Crystal	Space group	Case	Method	Remark	Average DOS within approximately ±0.2 eV of the Fermi level [states/eV per atom]
Pd$_2$AuGa$_2$	P4/mbm	-	r²SCAN+SOC	-	0.281
Mg$_3$AuZn$_2$	P4/mmm	(110) face, 9.3-Å-thick slab	PBEsol	doubtful	0.360